{"formula": "Sn₆Ag₃Li₁₇", "sg": "P31m", "xc": "r2SCAN+rVV10", "bulk modulus B_0 [GPa]": 30}
{"formula": "Sc₂Cu₂Sr₃O₅S₂", "sg": "I4/mmm", "xc": "r2SCAN", "bulk modulus B_0 [GPa]": 102}
{"formula": "D024 Pd₃Ti", "xc": "r2SCAN", "bulk modulus B_0 [GPa]": 198}
{"formula": "Fe3Al3Ge2", "sg": "P-1", "xc": "r2SCAN", "bulk modulus B_0 [GPa]": 109}
{"formula": "SiTe", "sg": "P3̄m1", "xc": "r2SCAN+rVV10", "bulk modulus B_0 [GPa]": 33}
{"formula": "Pt₃SrO₆", "sg": "Cmmm", "xc": "r2SCAN", "bulk modulus B_0 [GPa]": 201}
{"formula": "MoTaTe₄", "sg": "Pmn2₁", "xc": "r2SCAN+rVV10", "bulk modulus B_0 [GPa]": 48}
{"formula": "MgTi5O10", "sg": "P21", "xc": "r2SCAN+U", "bulk modulus B_0 [GPa]": 177}